We ran r²SCAN, initial state alone on Co₃Y₂Si₆ (P3̄m1, trigonal) (element: Si) and found that its average silicon 2p3/2 XPS binding energy (initial-state estimate) is 99.29 eV and its site-to-site spread (max − min) of Si 2p3/2 binding energies in the initial-state approximation is 0.88 eV.